First-principles data

r2SCAN gives LaNiNH$_{2}$ (P4/mmm, #123) a volume of 10.5 Å³ per atom.

HSE06 predicts that Bi3SbS6 (Pmc21) has a calculated band gap of 1.82 eV.

r2SCAN predicts that a (111)-oriented surface of BiPaO$_{4}$ (I4$_{1}$/amd, #141) has a surface energy of 0.72 J/m².

PBEsol predicts that antiperovskite La$_{3}$AlN (Pm-3m, #221) has a bulk modulus of 72 GPa.

Experimentally, KTa0.5Nb0.5O3 (alloy) has a band gap of 3.6 eV. HSE06 predicts that K$_{2}$TaNbO$_{6}$ (P4mm, #99) has a calculated band gap of 3.20 eV.

r2SCAN gives Tl$_{31}$Bi(P$_{2}$O$_{7}$)$_{8}$ (Cm, #8) a volume of 17.4 Å³ per atom.

r2SCAN gives In$_{2}$Si$_{2}$O$_{5}$ (Fm-3m, #225) a density of 3.40 g/cm³, an energy above competing phases of 65 meV/atom and a cohesive energy of 5.45 eV/atom.

r2SCAN+rVV10 gives Sr4YBi2AlO12 (R-3) a magnetic moment of 0.00 μB per atom.

RPBE predicts that a (0001)-oriented surface of LiSc$_{2}$Te$_{4}$ (R-3m, #166) has an adsorption energy of CO by RPBE of -0.01 eV, an adsorption energy of COOH by RPBE of 0.13 eV and an adsorption energy of CO less that of COOH by RPBE of -0.15 eV.

r2SCAN predicts that Ti$_{4}$Au$_{2}$SiC$_{2}$ (P6$_{3}$/mmc, #194) has a surface energy of the lowest termination of the easiest face of 0.85 J/m² and a work function of the lowest termination of the easiest face of 3.78 eV.

r2SCAN predicts that Ni$_{6}$Ga$_{2}$O$_{7}$ (Fm-3m, #225) has a volume of 9.7 Å³ per atom.

r2SCAN predicts that Sc6SbSe3 (P21/m) has a magnetic moment of 0.00 μB per atom.

r2SCAN predicts that BaMgSb (P4/nmm, #129) has a volume of 32.9 Å³ per atom.

r2SCAN+rVV10 gives Ga5Al3F22 (P1) a density of 4.05 g/cm³, an energy above competing phases of 35 meV/atom and a cohesive energy of 4.76 eV/atom.

r2SCAN+U gives a (100)-oriented surface of MgVO$_{2}$ (I4$_{1}$/amd, #141) (on: cation) an adsorption energy of CO on a metal or metalloid ion of -1.29 eV, an adsorption energy of H2O on a metal or metalloid ion of -0.68 eV and an adsorption energy of CO on a metal or metalloid ion less that of H2O of -0.62 eV.

r2SCAN predicts that Pt$_{2}$Hf$_{5}$N$_{4}$ (R-3m, #166) has a density of 15.03 g/cm³, an energy above competing phases of 156 meV/atom, a cohesive energy of 7.23 eV/atom and a states at Fermi level of 0.26 per eV per atom.